First-principles data

Q: What does PBEsol ΔSCF on r²SCAN+rVV10 geometries give for a surface Zr atom (bonded to 6 O, and to N of the adsorbate; 1.3 Å below the adsorbate-free surface's top heavy atom) beside intact adsorbed BuNH2 on OH-terminated m-ZrO2(-111) (4.5 bridging OH nm⁻²) (adsorbed at an areal density of 0.75/nm²) (remark: its lab check passed, but had no case like this; its calibration, in a metal, may not carry over; a bond of the surface opens; less sure for a transition metal in a compound)?
A: The Zr 3d5/2 BE (vs. E_vac of the adsorbate-free surface, one-point calibration to experiment) is 185.96 eV.